r2SCAN meta-GGA run on non-crystalline In–Ga–Zn oxide with [In]:[Ga]:[Zn] = 1:3:2, O atom (of a hydroxyl; neighbours Ga at 1.83 Å (which has 4 O), Zn at 2.19 Å (3 O); H at 0.979 Å; 0.98 Å from the defect) at interstitial H (charge -1; as a hydroxyl; nearest metals Ga at 2.3 Å, Zn at 2.5 Å, Ga at 2.8 Å, Zn at 2.8 Å and Ga at 2.9 Å) (remark: not checked against measurements; a learned potential made the glass; metals trap two of the electrons, and in HSE06 such forms are almost never as stable as charge +1; without the cell's charged background, about 0.2 eV higher per unit of positive charge; with the core hole its sign may differ) finished: initial-state O 1s binding-energy shift (relative to its element's mean in the defect-free film) = 0.66 eV, initial-state O 1s binding-energy shift (relative to the same atom without the defect) = 0.40 eV
r²SCAN on HSE06 geometries run on α-quartz SiO₂ (P3₂21, No. 154), complex formed by a copper interstitial and a substitutional boron impurity at the silicon site, charge +1, spin 1/2, about C1 symmetry, nucleus: O with 1 B at 1.54 Å, 1 Si at 1.66 Å and 1 Cu at 2.00 Å, 2.0 Å from the atom with the most spin (remark: in a test radical the isotropic part was over 25% off the all-electron value) finished: isotropic ¹⁷O hyperfine coupling a = -55.2 MHz, axial ¹⁷O hyperfine coupling b (A∥ = a + 2b) = -15.2 MHz
transition-state theory on rev-vdW-DF2//r²SCAN+rVV10 run on clean TiN (100) facet, reaction RuCp2 → C10H9Ru* + H* (by C-H scission, on the surface's metal atoms; RuCp2 = bis(cyclopentadienyl)ruthenium) at a full inhibitor layer of butylphosphonic acid (bound by BuPO3H2 → PC4H10O3* + ½ H2; 5.6 per nm²), less one molecule per cell,, at a gas pressure of 10 Pa, in a 1.78 nm² simulation cell (remark: not checked against measurements; from a constrained structure, not a true saddle; the final products' energy is unknown; with estimated vibrations) finished: log10 of the net rate per site in s⁻¹, ignoring competing reactions (150 °C) = -60.2, log10 of the net rate per site in s⁻¹, ignoring competing reactions (250 °C) = -48.6, log10 of the net rate per site in s⁻¹, ignoring competing reactions (350 °C) = -40.7
harmonic transition-state theory on optB88-vdW//rev-vdW-DF2 run on elementary step HCO* + * → CH* + O* on Mo(110) (remark: the same calculation in rev-vdW-DF2 missed its lab check on barriers) finished: log10 of the forward rate constant in s⁻¹ (200 °C) = 10.6, log10 of the forward rate constant in s⁻¹ (300 °C) = 11.1, log10 of the forward rate constant in s⁻¹ (400 °C) = 11.4, log10 of the backward rate constant in s⁻¹ (300 °C, per site at unit coverages) = -5.7
r²SCAN+rVV10 run on initially bare monoclinic HfO2(-111), after adsorbing 0.8 HCl per nm², 1.31 nm² cell finished: mean Bader charge (added Cl bonded to 1 Hf) = -0.73 e, mean Cl-Hf bond length (added Cl bonded to 1 Hf) = 2.540 Å
optB88-vdW//rev-vdW-DF2 run on adsorbed Al(CH₂CHCH₂)Cl₂ on Al/Rh-terminated RhAl(110) (remark: the same calculation in rev-vdW-DF2 missed its lab check on binding energies) finished: harmonic free energy of adsorption at 10 Pa (200 °C) = -0.99 eV, harmonic free energy of adsorption at 10 Pa (300 °C) = -0.69 eV, harmonic free energy of adsorption at 10 Pa (400 °C) = -0.39 eV
rev-vdW-DF2 run on substitutional Pt at the Si site 4.2 Å below the Ru/Si-terminated CsCl-type RuSi(110) surface (remark: this method missed its lab check on pure metals) finished: substitution energy (Pt taken from solid Pt, Si returned to solid Si) = 2.51 eV
rev-vdW-DF2 run on Ru(101̄1): cyclo[CH₂CH₂CH₂CH₂CH₂]* → cyclo[CH₂CH₂CH₂CH₂CH]* + H* (remark: not checked against measurements) finished: reaction energy (each species adsorbed separately) = -0.48 eV
HSE06 on r²SCAN+rVV10 geometries run on wurtzite AlN, (0001) film at -2% biaxial strain, lowest unconstrained path found for polarization reversal in 48 formula units finished: calculated band gap (at the transition state) = 5.43 eV
HSE06 on r²SCAN geometries run on amorphous InGaZnO₄ (a-InGaZnO₄), O atom (bonded to 2 Ga and 2 Zn; to 2 Ga and 1 Zn without the defect; 3.24 Å from the defect) at an O vacancy (charge +2; the missing O was bonded to 1 Ga and 2 Zn; nearest metals Zn at 2.3 Å, Zn at 3.0 Å, Ga at 3.4 Å, Zn at 3.5 Å and Ga at 3.6 Å) (remark: such values missed their lab check; a learned potential made the glass; includes a lasting rearrangement of the glass) finished: quadrupole coupling C_Q of ¹⁷O = 2.29 MHz
r²SCAN+rVV10 run on Co(0001) with 1.2 Cl per nm² on its terrace, etch step *Co + *Cl → CoCl(g) (the Co is an adatom, and takes Cl from the terrace), 0.84 nm² cell finished: Co-Cl distance at the transition state (a bond that the reaction forms) = 2.35 Å, Co-Cl distance at the transition state (a bond that the reaction breaks, shorter of two) = 2.52 Å, Co-Cl distance at the transition state (a bond that the reaction breaks, longer of two) = 3.17 Å, lower bound on the transition state's imaginary frequency = 43 cm-1
r²SCAN+rVV10 run on clean Si(001)-2×1, with one Sb atom in the nearest like top site that isn't bonded to the site, reaction BH3(g) → BH2* + H* (dissociative adsorption) at the two atoms of one dimer (bare Si and bare Si), 2.36 nm² cell (remark: not checked against measurements) finished: adsorption energy before reaction (negative if bound) = -2.23 eV, reaction energy (from the separated reactants to the product) = -2.20 eV
r2SCAN meta-GGA run on amorphous GaZnO_x (Ga/Zn = 2/1), Zn atom (bonded to 5 O; 2.41 Å from the defect) at interstitial H (charge -1; as a hydroxyl; nearest metals Zn at 2.4 Å, Zn at 2.5 Å, Zn at 2.6 Å, Zn at 2.8 Å and Ga at 2.8 Å) (remark: such values missed their lab check; a learned potential made the glass; metals trap two of the electrons, and in HSE06 such forms are almost never as stable as charge +1; includes a lasting rearrangement of the glass) finished: quadrupole coupling C_Q of ⁶⁷Zn = 18.7 MHz, field-gradient asymmetry η = 0.31
transition-state theory on PBEsol with r²SCAN+rVV10's prefactor run on W adatom (single) on W(110), top layer W_3Al in composition (remark: not checked against measurements; the added element's arrangement is assumed) finished: rate per path of hopping in the easiest direction (25 °C) = 1.1e-19 s⁻¹, rate per path of hopping in the easiest direction (100 °C) = 2.2e-13 s⁻¹, rate per path of hopping in the easiest direction (250 °C) = 3.2e-06 s⁻¹, rate per path of hopping in the easiest direction (400 °C) = 0.030 s⁻¹
r²SCAN+rVV10 run on non-crystalline Si₃N₄, one N2 molecule, at rest in the deepest energy well of a single cell, centered 2.52 Å from the closest atom of the undisturbed matrix, with a closest N–N contact of 2.39 Å (remark: a learned potential made the glass; for the intact gas, which may also react with the glass) finished: Bader charge of the molecule = -0.18 e, bond length in the molecule = 1.119 Å, largest displacement of an atom of the glass = 0.13 Å, strain energy of the glass = 0.19 eV
HISS + transition-state theory with a kT/h prefactor run on Ge dangling bond back-bonded to three Ge atoms near the SiO₂/Ge(001) interface, 0.7 Å into the Ge from interface 1, total charge 0, reaction: Ge• + H2 → Ge-H + H (remark: one path at one site in one model; not checked against measurements) finished: log10 of the zero-point-corrected forward rate per second (at 125 °C) = -4.0, log10 of the zero-point-corrected forward rate per second (at 400 °C) = 3.1
r2SCAN meta-GGA run on wurtzite-type GaN with zinc substituted on 16.7% and zirconium on 16.7% of the cation sites, (0001) film, +2% biaxial strain, one Ga₃₂Zn₈Zr₈N₄₈ SQS (remark: not checked against measurements) finished: electromechanical coupling kt² = 12.0 %
r²SCAN+rVV10 run on MoO₂Cl₂ adsorbate on a bare m-WO₃(001) slab, coverage 0.92 × 10¹⁴ cm⁻², molecular state finished: shortest bond from adsorbate Mo to surface O = 2.22 Å, shortest bond from adsorbate O to surface W = 2.21 Å, largest change in Mo-O bond length on adsorption = 0.070 Å, largest change in Mo-Cl bond length on adsorption = 0.044 Å
transition-state theory on ωB97M(2)//PBE0-D3(BJ) run on gas-phase reaction TiCl4 + H2 → TiHCl3 + HCl (remark: not checked against measurements) finished: log10 of the rate per molecule in s⁻¹ under 100 Pa of the co-reactant (200 °C) = -14.5, log10 of the rate per molecule in s⁻¹ under 100 Pa of the co-reactant (300 °C) = -11.1, log10 of the rate per molecule in s⁻¹ under 100 Pa of the co-reactant (400 °C) = -8.7
r²SCAN+rVV10 run on isolated molybdenum adatom on the (110) surface of copper subjected to 3% tensile biaxial strain (remark: the adatom is metastable, as it's lower once it enters or rearranges the surface) finished: distance to the nearest Cu atom (at its lowest site) = 2.56 Å, height above the clean surface's outermost atom (at its lowest site) = 1.37 Å, Bader charge (at its lowest site) = 0.39 e, magnitude of its Hirshfeld spin moment (at its lowest site) = 3.75 μB
r²SCAN+rVV10 run on Al₀.₈₃Sc₀.₁₇N, layered hexagonal, buckling suppressed by constraint, Gd dopant on 2.08% of cation sites, zero stress, one Al₃₉Sc₈GdN₄₈ special quasirandom structure (SQS) (remark: not checked against measurements) finished: energy relative to the wurtzite phase = 153.0 meV per formula unit
r2SCAN meta-GGA run on vanadium aluminum carbide V₂AlC (P6₃/mmc, No. 194), substitutional copper impurity at the aluminum site finished: magnetic moment of Cu = 0.0 μB, relaxation volume = -1.1 Å³, shortest Cu-V distance = 2.73 Å, shortest Cu-Al distance = 2.80 Å
r2SCAN meta-GGA run on amorphous InZnO_x (In/Zn = 1/2), O atom (bonded to 2 In and 2 Zn; 3.67 Å from the defect) at interstitial H (charge +1; as a hydroxyl; nearest metals Zn at 2.5 Å, In at 2.5 Å, In at 2.7 Å, In at 2.7 Å and In at 2.8 Å) (remark: not checked against measurements; a learned potential made the glass; without the cell's charged background, about 0.2 eV higher per unit of positive charge; with the core hole its sign may differ) finished: initial-state O 1s binding-energy shift (relative to its element's mean in the defect-free film) = -0.37 eV, initial-state O 1s binding-energy shift (relative to the same atom without the defect) = 0.17 eV
HSE06 on r²SCAN+rVV10 geometries run on Hf₀.₅Zr₀.₅O₂ (polar orthorhombic Pca2₁) doped with Er on 6.25% of the cation sublattice and charge-balanced by vacancies on 1.56% of O sites, zero stress, one Hf₁₅Zr₁₅Er₂O₆₃ special quasirandom structure (SQS) (remark: not checked against measurements; 4f levels left out) finished: calculated band gap (counting any defect levels) = 4.89 eV